Relaxed structures from a DFT study of GaAlAs2 (P-4m2) with Zn on 6.25% of the Ga sites (6.8×10²⁰ cm⁻³); ordered alloy, periodic array of neutral dopants, at the undoped r2SCAN lattice

They can include metastable forms, forms that only their symmetry keeps from distorting, and reference structures, such as a clean host or a free molecule. Many lattices were held, and may come from another functional.

A doped cell (16 Al, 32 As, 15 Ga and 1 Zn atoms), relaxed in r2SCAN on the undoped crystal's lattice:
64
Lattice="8.0284 8.0284 0 -8.0284 8.0284 0 0 8.0284 11.3381" pbc="T T T"
Ga 0.001 3.996 0.023
Ga -0.002 8.024 0.002
Ga -4.013 12.041 0
Ga 4.015 12.038 0
Ga 0 12.056 0.027
Zn -0.005 16.053 0.004
As 0 1.996 1.417
As -4.018 6.021 1.421
As 0.001 6.023 1.424
As 4.022 6.024 1.421
As -4.019 10.029 1.42
As 0.001 10.027 1.423
As 4.021 10.026 1.418
As 0.001 14.057 1.419
Al -2.01 6.019 2.833
Al 2.014 6.02 2.832
Al -6.042 10.043 2.824
Al -2.011 10.03 2.832
Al 2.014 10.03 2.831
Al 6.043 10.042 2.824
Al -1.985 14.037 2.826
Al 1.988 14.036 2.826
As -2.003 16.054 4.239
As 2.004 16.054 4.238
As -2.008 8.025 4.25
As 2.012 8.025 4.251
As -6.017 12.044 4.251
As -2.009 12.034 4.25
As 2.01 12.034 4.251
As 6.019 12.043 4.251
Ga 0.001 4.023 5.669
Ga 0.002 8.026 5.676
Ga -4.013 12.04 5.67
Ga 0 12.03 5.67
Ga 4.015 12.041 5.67
Ga -4.003 16.057 5.67
Ga 0.001 16.054 5.667
Ga 4.006 16.056 5.668
As 0.002 6.022 7.102
As -4.019 10.036 7.09
As 0.002 10.031 7.102
As 4.02 10.037 7.091
As -4.008 14.045 7.088
As 0.001 14.043 7.09
As 4.01 14.046 7.087
As 0.001 18.066 7.089
Al -2.016 10.012 8.514
Al 2.018 10.011 8.517
Al -2.005 14.043 8.507
Al 2.007 14.042 8.507
Al -6.009 14.068 8.516
Al 6.012 14.066 8.513
Al -2.004 18.064 8.509
Al 2.006 18.065 8.508
As -2.002 12.035 9.918
As 2.004 12.034 9.919
As -6.034 16.053 9.924
As -2.003 16.053 9.918
As 1.998 16.053 9.917
As 6.031 16.053 9.919
As -2.001 20.072 9.919
As 2.002 20.073 9.92
Ga -4.033 16.053 11.318
Ga 4.029 16.052 11.31
